Simulation summary

At the HISS level, O vacancy with 2 added F atoms near the monoclinic HfO₂(001)/amorphous SiO₂ interface (0.7 Å from interface 1, on the monoclinic HfO₂ side) (remark: one site in one model; includes a wider rearrangement of the stack; involves a charge at which the stack's own anions bond to each other; the same calculation in HSE06 missed its lab check) shows a thermodynamic transition level ε(+2/0) referenced to the valence band maximum of monoclinic HfO₂ of 1.72 eV.